MACE-MPA-0 (machine-learned potential) run on zirconium carbide [Fm-3m], constrained to the NbC lattice finished: speed of sound (longitudinal, polycrystalline) = 9.472 km/s, shear sound speed (polycrystalline) = 5.268 km/s, Debye temperature derived from elastic moduli = 775.9 K [observed: unstrained ZrC (NaCl type, Fm-3m): Debye temperature = 649 K (calorimetric)]
PET-MAD-S 1.6 (machine-learned potential) run on InAl2GaAs3Sb [P1], P1 order with 58% unlike pairs finished: speed of sound (longitudinal, polycrystalline) = 4.667 km/s, shear sound speed (polycrystalline) = 2.625 km/s, Debye temperature derived from elastic moduli = 294.4 K